Task: estimate the r²SCAN+rVV10//rev-vdW-DF2 result for the reaction cyclo[CCHCHCH(O)CHCH]* → cyclo[CCCHCH(O)CHCH]* + H* on Ir(100) (remark: not checked against measurements).
Answer: reaction energy E_rxn, non-interacting separate adsorbates -0.04 eV

Task: estimate the r²SCAN+rVV10 result for an orthorhombic (Pca2_1) HfO₂(001) ferroelectric capacitor with W(110) electrodes at zero bias (8 cation planes thick, bcc W strained to fit the film, abrupt single-domain model, polarization counted from cubic fluorite, with 1/2 O added for each outermost cation at its top interface, polarized toward the top interface, planes counted from the interface that the polarization points away from) (remark: not checked against measurements).
Answer: layer-resolved density of states at EF for cation layer 7 0.0066 per eV per cation and layer-resolved density of states at EF for cation layer 8 0.13 per eV per cation

Q: What does HSE06 on r²SCAN+rVV10 geometries give for tetragonal (P42/nmc) ZrO2 with Zn on 3.12% of the cation sites and compensating vacancies on 1.56% of the O sites (clamped to the polar phase's (111) plane at 0% biaxial strain, in its own lowest orientation, one quasi-random Zr31ZnO63 cell) (remark: the same calculation in r2SCAN+rVV10 missed its lab check)?
A: The energy above the polar Pca2_1 film is 18.6 meV per formula unit.

Task: estimate the PBEsol on HSE06 geometries result for Ti on Zr's site next to interstitial F in monoclinic ZrO2 (P21/c) (charge -2, spin 1/2, about C1 symmetry, nucleus: F with 3 Zr at 2.21 to 2.38 Å and 5 O at 2.30 to 2.53 Å, part of the defect, 3.26 Å from the atom with the most spin) (remark: in a test radical the isotropic part was over 25% off the all-electron value).
Answer: a_iso(¹⁹F) 4.91 MHz and ¹⁹F axial hyperfine parameter (A∥ − a_iso)/2 3.47 MHz